Calculations on Sn at the Hf position (site 3 of 5) in InHf4N in P2/m (with 12.5% tin) with r²SCAN+rVV10 (remark: doubtful: the average over energy may be far from the value at the Fermi level itself, and can even change the other way) yield a density of states within about 0.4 eV of the Fermi energy of 0.488 states/eV per atom.